Computed values

compound, case, functional, remark, "lg(k_des/s⁻¹) for gaseous product desorption, T = 250 °C", "base-10 logarithm of the reactive sticking coefficient, 250 °C"
amorphous SiO2 with 4.1 OH per nm², "reaction O-H* + Ru(EtCp)2 → O-Ru(EtCp)* + EtCpH (Ru(EtCp)2 = bis(ethylcyclopentadienyl)ruthenium) at a full inhibitor layer of dichlorodimethylsilane (bound by SiMe2Cl2 + H* → SiC2H6Cl* + HCl; 2.8 per nm²), 1.45 nm² cell, gas at 10 Pa", transition-state theory on r²SCAN+rVV10, not checked against measurements; one patch of a glass that a learned potential made; the slab has a lower form; with estimated vibrations, 10.6, -24.5